Simulation summary

[PBEsol] trigonal cesium lithium rhodium fluoride (Cs₂LiRhF₆) (#164): C33 = 63.27 GPa, C44 = 4.11 GPa, νH = 0.335
[HSE12s] La3RuSn (Pm-3m), at 2 GPa: density of electronic states g(E) within roughly 0.2 eV on either side of the Fermi level = 0.406 states/eV per atom
[TPSS] orthorhombic tantalum nickel germanide (TaNiGe) (#62): density of electronic states g(E) within roughly 0.4 eV on either side of the Fermi level = 0.552 states/eV per atom
[optB88-vdW] Ti2Se3 (R-3m), +1% uniaxial strain along [11-20]: density of electronic states g(E) within roughly 0.2 eV on either side of the Fermi level = 1.065 states/eV per atom, strain energy per atom = 0.420 meV per atom, tension-positive uniaxial stress = 0.886 GPa
[HSE06] orthorhombic W₂Si₃C₅ (#44): computed bandgap energy = 0.00 eV
[PBEsol] tetragonal TaNi₆Cd intermetallic (#123), -2% equibiaxial strain in (001): density of electronic states g(E) within roughly 0.2 eV on either side of the Fermi level = 0.778 states/eV per atom, strain energy per atom = 8.492 meV per atom, mean biaxial stress (tension positive) = -5.638 GPa
[RS-DDH] BeMnS2 (I-42d): computed bandgap energy = 3.83 eV
[r2SCAN] tetragonal Ti₅Ni₄Pt intermetallic (#123): ΔHf = -0.45 eV per atom
[AM05] tetragonal TiFe₃Al₂ intermetallic (#123), -2.4% equibiaxial strain in (001): density of electronic states g(E) within roughly 0.2 eV on either side of the Fermi level = 0.958 states/eV per atom, spin polarization ratio near the Fermi energy = -51.28 %, largest local magnetic moment (spin contribution) = 0.926 Bohr magnetons
[PBEsol] hexagonal UPtSn intermetallic (#189): ΔHf = -0.40 eV per atom
[PBEsol] cubic Rh₇Ag intermetallic (#225): frequency of the lowest Γ-point optical mode (negative values denote imaginary frequencies) = 96.93 cm^-1
[HSE06+D3] Mg2SOCl2 (C2): V/N = 19.0 Å³/atom